Computed values

r2SCAN predicts that Si_Al in CuAl (C2/m, #12) (Al(4i) site with d_NN = 2.50 Å (to Cu), cell angle β = 125°) has a defect relaxation volume (240-site supercell) of -1.9 Å^3, a shortest defect–Cu distance of 2.46 Å and a net atomic charge of the Si defect atom from Bader analysis of -0.09 e.

optB88-vdW//rev-vdW-DF2 predicts that the decomposition of surface-bound CFCOH to surface-bound CFCO and hydrogen adatom on Ru(0001) (remark: the same calculation in rev-vdW-DF2 missed its lab check) has an E_a from the adsorbed reactant of 1.20 eV and a transition-state energy referenced to the vapour-phase reactant of -3.15 eV.

ωB97M-V//ωB97X-D3(BJ) gives gaseous Fe(CO)4 (name: tetracarbonyliron) (remark: a ground state's spin is unsure) a ground-state spin multiplicity (2S + 1) of 3.

RPBE//r2SCAN+rVV10 predicts that the reaction SiH4(g) → SiH3* + H* (dissociative adsorption; SiH3 goes to the Sn atom and H to the Ge atom) at neighbouring atoms of two dimers in one row (bare Ge and bare Sn) on clean Ge(001)-(2×1) surface (surface cell area 2.56 nm²) (remark: not checked against measurements) has a binding energy before reaction (negative if bound) of 0.24 eV and a reaction energy relative to the separated reactants of -0.33 eV.

ωB97X-D3(BJ) predicts that gaseous ZnClI (name: chloroiodozinc) has an energy of zero-point vibrations of 0.054 eV.

DD-RSH-CAM gives Ba_Zn in ZnInGaO4 (R3m, #160) a photoluminescence linewidth at room temperature for recombination of a conduction-band electron with the defect in charge state +1 of 0.67 eV.

transition-state theory on ωB97M-V//PBE0-D3(BJ) predicts that the gas-phase reaction GeMe4 + HF → GeMe3F + CH4 (remark: not checked against measurements; the barrier from the reactants' complex may be much higher) has a lg(k′/s⁻¹) at 200 °C and 100 Pa coreactant partial pressure, pseudo-first-order of -12.4, a lg(k′/s⁻¹) at 300 °C and 100 Pa coreactant partial pressure, pseudo-first-order of -9.7 and a lg(k′/s⁻¹) at 400 °C and 100 Pa coreactant partial pressure, pseudo-first-order of -7.7.

r2SCAN+rVV10 gives aluminum and fluorine co-doped monoclinic ZrO2 (P21/c) with cation-site and anion-site dopant fractions of 6.25% and 3.12% respectively (fully relaxed, single Zr30Al2O62F2 SQS) an effective coordination number around Al of 5.7, an average bond length l_av of Al of 1.938 Å, an effective coordination number around Zr of 6.6, an average bond length l_av of Zr of 2.134 Å, an effective coordination number around O of 3.3 and an average bond length l_av of O of 2.120 Å.

r2SCAN on r2SCAN+rVV10 geometries gives a C atom (bonded to 3 H and Al; one of 2 alike) of intact adsorbed AlMe2(OiPr) on bare CoSi2(111), ending in a Si-Co-Si trilayer (coverage 0.91 per nm²) (remark: at best metastable, as a reacted form is lower) a ground-state Bader charge of C of -0.74 e, a Bader charge of C with the core hole (hole charge included) of -1.36 e and an adsorbate Bader electron gain in the core-hole state (overstates charge transfer) of 0.37.

LDA gives Hf0.5Zr0.5O2:Ga (Pca2₁, 6.25% cation-site substitution, 1.56% of O sites vacant for charge balance) (one Hf15Zr15Ga2O63 quasi-random supercell as a single-domain (001) film, equibiaxial strain of -2%, Voigt axes set with 1 on the long axis and 3 on the polarization vector counted from the fluorite structure) (remark: not checked against measurements) a piezoelectric constant e33 of -0.55 C/m2, a piezoelectric constant e31 of -0.04 C/m2, a piezoelectric constant e32 of -1.47 C/m2, a piezoelectric constant e15 of 0.11 C/m2 and a piezoelectric constant e24 of 1.06 C/m2.

r2SCAN gives an In atom (with a share of the trapped electrons; neighbours O at 2.12, 2.23, 2.25 and 2.28 Å; H at 2.03 Å; nearest metal Ga at 2.76 Å; 1.98 Å from the defect) at an O vacancy holding one H (charge -1; as H on metal; the missing O was bonded to 3 In and 1 Ga; nearest metals Ga at 1.4 Å, In at 2.0 Å, In at 2.5 Å, In at 3.6 Å and Ga at 3.9 Å) in amorphous InGaZnO_x (In/Ga/Zn molar ratio 3/1/1) (remark: a learned potential made the glass; metals trap two of the electrons, and in HSE06 such forms are almost never as stable as charge +1) an increase in s-electron count within the atomic sphere relative to the same atom without the defect of 0.08.

PBE0-D3(BJ) gives the gas-phase reaction SiMe3(nBu) → SiHMe3 + C4H8 (C4H8: 1-butene) (remark: not checked against measurements) a one-step activation enthalpy at 298 K of 350.9 kJ/mol and an entropy of activation at 298 K and 1 bar (one step) of 4 J/(mol K).